RPBE//r2SCAN+rVV10 run on O-covered Ir(111) (1.0 O atoms per nm² on the terrace), etch step *IrO + *O → IrO2(g) (the Ir is an adatom, and takes O from the terrace), in-plane supercell area: 1.02 nm2 (remark: not checked against measurements) finished: reaction energy (to the adsorbed products, before desorption) = 0.50 eV
DFT (LDA) run on zinc blende GaN with Gd on 16.7% of the cation sites, stress-free, one quasi-random Ga40Gd8N48 cell (remark: not checked against measurements) finished: energy relative to the wurtzite phase = 40.6 meV per formula unit